{"formula": "m-ZrO2", "case": "complex of F replacing O and Y replacing Zr, charge -1, spin 1/2, on the O site with 3 Zr at a mean 2.09 Å, about C1 symmetry, nucleus: Zr with 7 O at 2.06 to 2.25 Å, 3.4 Å from the atom with the most spin", "xc": "PBEsol on HSE06 geometries", "remark": "not checked against measurements", "⁹¹Zr nuclear quadrupole coupling constant (NQCC) [MHz]": -26.6}